compound, system, theory, remark, computed mean energy of the minority-spin C p level in the gap (above the valence band edge) [eV], computed bottom of the minority-spin C p level in the gap (above the valence band edge) [eV], computed top of the minority-spin C p level in the gap (above the valence band edge) [eV], filling of the minority-spin C p level in the gap [%], share on C of the minority-spin C p level in the gap [%]
"C-doped InAlP₂ (P-4m2, 1.4×10²¹ cm⁻³, 12.5% of In sites substituted)", "ordered alloy, periodic neutral dopants, undoped r2SCAN lattice parameters, site sym. m, w/o SOC", r²SCAN, "not checked against measurements; another form is close in energy, and other methods may prefer it", 1.39, 1.17, 1.50, 0.0, 32